DFT results

PBEsol gives cubic FeZn₂H₆ in Fm3̄m a G_VRH of 34.46 GPa, a Young's modulus (Voigt–Reuss–Hill average) of 93.55 GPa, a C11 of 159.3 GPa, a C12 of 84.18 GPa and a C44 of 32.54 GPa.

HSE06+D3(BJ) predicts that tetragonal SiGe₃S₈ in I4̄2m has a G_VRH of 21.99 GPa, a Young's modulus (Voigt–Reuss–Hill average) of 55.12 GPa, a highest zone-center phonon frequency of the computed cell of 599.9 cm⁻¹, an energy of mixing ΔE_mix (reference states: GeS₂ and SiS₂, both in space group P42/nmc) of -0.450 meV/atom and a Hill-averaged Poisson ratio of 0.253.

MACE-MPA-0 (machine-learned potential) predicts that tetragonal Be₄ZnSe₂Te₃ in I4̄m2 has a G_VRH of 32.61 GPa, a Young's modulus (Voigt–Reuss–Hill average) of 83.84 GPa, a C11 of 112.3 GPa, a C12 of 27.20 GPa, a C13 of 50.89 GPa and a C33 of 105.3 GPa.

PET-OMat-S (machine-learned potential) predicts that cubic BiHgMgLi in F4̄3m has a G_VRH of 12.84 GPa, a Young's modulus (Voigt–Reuss–Hill average) of 34.82 GPa, a C11 of 70.17 GPa, a C12 of 25.32 GPa, a C44 of 8.68 GPa and a Hill-averaged Poisson ratio of 0.356.

SevenNet-0 (machine-learned potential) gives Hf4GaP in I422 a G_VRH of 45.36 GPa, a Young's modulus (Voigt–Reuss–Hill average) of 123.2 GPa, a C11 of 212.9 GPa, a C12 of 109.8 GPa, a C13 of 125.4 GPa and a C33 of 162.5 GPa.

PET-MAD-S 1.6 (machine-learned potential) predicts that Sc4CSeS2 in P2/m has a G_VRH of 71.65 GPa, a Young's modulus (Voigt–Reuss–Hill average) of 172.4 GPa, a Hill-averaged Poisson ratio of 0.203, a polycrystalline P-wave velocity of 6.911 km/s, a vt (polycrystal) of 4.219 km/s and a θD from the mean sound velocity of 536.6 K.

vdW-DF2 gives orthorhombic Al₃GaN₃P in Amm2 a G_VRH of 86.14 GPa, a Young's modulus (Voigt–Reuss–Hill average) of 211.0 GPa, a Hill-averaged Poisson ratio of 0.225, an empirically estimated Vickers hardness of 13.01 GPa, a polycrystalline P-wave velocity of 8.426 km/s and a vt (polycrystal) of 5.019 km/s.

PET-OMat-S+D3(BJ) (machine-learned potential) gives rhombohedral PbSi₄C₅ in R3m a G_VRH of 135.1 GPa, a Young's modulus (Voigt–Reuss–Hill average) of 323.6 GPa, a C11 of 382.4 GPa, a C12 of 75.45 GPa, a C13 of 59.27 GPa and a C33 of 454.9 GPa.

HSE06 predicts that cubic PtMnTaTi in F4̄3m (remark: doubtful: the cell is unstable against strain in DFT) has a G_VRH of 63.01 GPa, a Young's modulus (Voigt–Reuss–Hill average) of 173.1 GPa, a C11 of 262.7 GPa, a C12 of 210.4 GPa, a C44 of 112.0 GPa and a Hill-averaged Poisson ratio of 0.373.

PET-OMat-S (machine-learned potential) gives trigonal AlLiCs₂Cl₆ in P3̄m1 a G_VRH of 5.56 GPa, a Young's modulus (Voigt–Reuss–Hill average) of 14.38 GPa, a C11 of 22.48 GPa, a C12 of 8.00 GPa, a C13 of 1.97 GPa and a C33 of 35.75 GPa.

PET-OMat-S (machine-learned potential) predicts that chalcopyrite CdSiSb₂ has a G_VRH of 19.32 GPa, a Young's modulus (Voigt–Reuss–Hill average) of 50.28 GPa, a C11 of 60.89 GPa, a C12 of 32.94 GPa, a C13 of 34.15 GPa and a C33 of 56.08 GPa.

PBEsol gives hexagonal NaRbCsP in P6₃mc a G_VRH of 7.40 GPa, a Young's modulus (Voigt–Reuss–Hill average) of 18.40 GPa, a highest zone-center phonon frequency of the computed cell of 173.4 cm⁻¹, an energy of mixing ΔE_mix (reference states: Rb₂NaP and Cs₂NaP, both in space group P63/mmc) of 6.650 meV/atom, a Hill-averaged Poisson ratio of 0.243 and a polycrystalline P-wave velocity of 2.604 km/s.